RPA+ on r2SCAN's orbitals gives Ga_{i} diffusion in ordered zincblende SiGe (singly positive) (remark: r2SCAN's gap at that k-point is only 0.47 eV in one structure, and the RPA is unsure at small gaps) a migration barrier (in all three dimensions) of 1.37 eV. r²SCAN gives the neutral Ge vacancy in V5Ge3 in No. 140 (4a site (0, 0, 0.25), Ge-rich conditions) a formation energy of 1.7 eV. r²SCAN predicts that the (11-21) face of BaAu5 in No. 191 (top layer BaAu4, then Au) has a work function of 3.7 eV. r²SCAN gives the (120) surface of Ca4Bi6O13 in Amm2 (ending in 3 O over Ca, from the bulk band edges) an electron affinity of 3.2 eV. r²SCAN predicts that the (11-20) face of ZnMnS2 in No. 156 (top layer ZnMnS2, then ZnMnS2, from the bulk band edges) has an ionization energy of 6.0 eV. HSE predicts that the As–H complex (As_{C}–H_{i}) in cubic diamond (carbon) has a transition level above valence band (+1/0) of 2.49 eV and a transition level below conduction band (+1/0) of 2.81 eV. r²SCAN predicts that the (100) surface of TiNb5C4 in C2/m (ending in Nb2C over TiNbC2) has a surface energy of 2.2 J/m². r2SCAN with HSE06 band edges gives a F dopant on a S site in TlTaS3 in No. 62 (Wyckoff site 4c, atomic coordinates 0.25, 0.25, 0.79) a transition level below conduction band (+1/0) of 0.00 eV. r2SCAN with HSE06 band edges gives the F vacancy in PbCl2-type calcium fluoride (Wyckoff site 4c, atomic coordinates 0.48, 0.25, 0.84) a unpaired electrons (charge +1) of 0.00, a unpaired electrons (charge 0) of 1 and a unpaired electrons (charge -1) of 0.00. HSE gives Sc on Hf's site next to Ta on Hf's site in HfZrO4 in Pc (an ordered alloy) a transition level above valence band (+1/0) of 0.57 eV, a transition level below conduction band (+1/0) of 5.01 eV, a transition level above valence band (0/-1) of 4.81 eV and a transition level below conduction band (0/-1) of 0.77 eV. r2SCAN+rVV10 gives the (010) surface of SrNi(CN)4·5H2O in C2/m (ending in 2 H over 2 H and 2 N) a surface energy of 0.4 J/m². r2SCAN+rVV10 with HSE06 band edges predicts that Rb vacancy in Rb2GeS3 in C2/m (site 4i at 0.08 0 0.36) (remark: further charges may be stable) has a transition level above valence band (0/-1) of 1.11 eV and a transition level below conduction band (0/-1) of 2.28 eV. r2SCAN with HSE06 band edges gives a F dopant on an O site in orthorhombic-I zirconium dioxide in No. 61 (growth environment most conducive to this defect, lattice site 8c (0.13, 0.71, 0.37)) (remark: further charges may be stable) a formation energy with Fermi level in mid gap of -1.72 eV. CCSD(T) embedded in RPA+ gives F migration by the interstitial mechanism in Ga2O3 (β-phase, charge +1) (remark: The lowest form's or the saddle's largest moves, in the smaller cell and then in HSE06, add up to over 0.8 Å, so HSE06's value is less sure; At the highest saddle the closed shell isn't the lowest electronic state; In earlier runs, with structures that HSE06 relaxed itself, its barrier was 1.94 eV, so r2SCAN's may not suit this or the later methods; this method missed its lab check) a migration barrier (along [0 1 0]) of 1.44 eV. r²SCAN predicts that a randomly mixed alloy of CuInxB1−xSe2 (x = 0.75) in No. 122 has a formation energy of -0.4 eV per atom. r²SCAN predicts that the (110) face of LuNi4Au in No. 216 (top layer a half-occupied layer of Ni, then LuNi2Au) has a tensile surface stress averaged over directions of 1.6 N/m.